First-principles data

With r²SCAN+rVV10, we obtain for the reaction Si-O + NH3 → Si-NH2 + H-O of one molecule with one Si-O bond in non-crystalline Zn2SiO4 (at one 1.63 Å bond picked for a low transition state, with the attacked Si bonded to 4 O, and the leaving O to 1 Si and 2 Zn at angles of 112° and 141° to the bond, at the transition state) (remark: a learned potential made the glass; other bonds change too; the attacked bond doesn't fully break) a distance from the attacked Si to the leaving O of 1.67 Å, a distance from the attacked Si to the molecule's N of 2.62 Å, a distance from the molecule's N to the transferred H of 1.88 Å and a distance from the leaving O to the transferred H of 1.00 Å.
With r²SCAN, we obtain for amorphous SiOₓ (x = 1.75) containing one interstitial Co atom (energetically preferred site of each cell, arithmetic mean over cells) (remark: not checked against measurements; the glass is a bond-switching model; charge or spin leaves the guest in some cells; inside a band) a transition level above valence band (+3/+2) of -1.02 eV.
Calculations on the reaction CoCp(CO)2* → CoCp(CO)* + CO* on Si-terminated CoSi2(111) precovered with 6.1 Co per nm² (1.49 nm² cell) with r²SCAN+rVV10//rev-vdW-DF2 (remark: the same calculation in rev-vdW-DF2 missed its lab check on clean surfaces' barriers; may include the slab's own magnetism) yield an energy of the transition state relative to the gas-phase reactant of -2.91 eV and an energy of the transition state less that on the clean surface, both relative to the gas of -2.24 eV.
Calculations on O-site C in hexagonal lanthanum oxide (space group P-3m1) (spin state with total moment 2 μB for defect charge +2 and 1 μB for defect charge +1) with r²SCAN (remark: one charge is never the lowest (negative U); such values missed their lab check) yield a relaxation energy (charge +2, from the geometry of charge +1) of 0.96 eV, a Huang Rhys factor (charge +2, from the geometry of charge +1) of 31, an effective phonon energy (charge +2, along the +2/+1 configuration coordinate) of 25 meV, a relaxation energy (charge +1, from the geometry of charge +2) of 0.96 eV, a Huang Rhys factor (charge +1, from the geometry of charge +2) of 32 and an effective phonon energy (charge +1, along the +2/+1 configuration coordinate) of 24 meV.